DFT results

H-terminated Si(100)-(2×1) (one H per dimer atom) after addition of 2.5 HCl per nm², recoil ejection of SiHCl from the surface, recoil group: whole SiHCl, direction: outward normal, Si-Si bonds to surface: 2, depth of group's Si below highest atom: 3.12 Å, cell: 1.18 nm², temperature: 0 K by r2SCAN molecular dynamics (remark: not checked against measurements) => estimated outward kinetic energy E_k retained by SiHCl after ejection by a recoil of 7.115 eV 0.33 eV, estimated outward kinetic energy E_k retained by SiHCl after ejection by a recoil of 7.479 eV 0.75 eV, estimated outward kinetic energy E_k retained by SiHCl after ejection by a recoil of 8.461 eV 1.67 eV